| Formula | Space group | Theory | Highest polar longitudinal frequency [cm-1] |
|---|---|---|---|
| ordered Rb0.5Li0.5NH2 | Pnma, No. 62 | r2SCAN and r2SCAN+rVV10 | 3446 |
| Mn2SiO4 olivine | - | r2SCAN+U and HSE06 | 1027 |